{"compound": "Be-substituted 4H-SiC (P63mc, 2.78% of Si atoms replaced, dopant density 1.3×10²¹ cm⁻³)", "system": "periodic array of neutral dopants, site beside 4 C (hexagonal), at the undoped r2SCAN lattice, site symmetry 3m, no spin-orbit coupling", "method": "HSE06 on r2SCAN geometries", "remark": "not checked against measurements; another form is close in energy, and other methods may prefer it; its carriers are neither clearly free nor bound", "dopant-induced shift of the lowest split conduction-band-edge level in the minority spin channel [eV]": 0.105, "spectral weight of the lowest level of the split conduction band edge (minority spin) [%]": 85, "minority-spin CB edge shift (doped − undoped), second-lowest split level [eV]": 0.304, "minority-spin spectral weight of the second-lowest level of the split conduction band edge [%]": 14}
{"compound": "2H-MoTe2:Si (P63/mmc, [Si] = 5.4×10²⁰ cm⁻³, 2.08% of Te sites)", "system": "bulk layered crystal, periodic array of neutral dopants, at the undoped r2SCAN+rVV10 lattice, no spin-orbit coupling", "method": "r2SCAN on r2SCAN+rVV10 geometries", "remark": "not checked against measurements", "dopant-induced shift of the lowest CBM sublevel [eV]": -0.009, "unfolded spectral weight of the lowest component of the split conduction band minimum [%]": 80, "energy of the second-lowest split conduction-band-edge level in the doped crystal relative to the undoped edge [eV]": 0.055, "unfolding weight of the second CBM sublevel in order of increasing energy [%]": 10}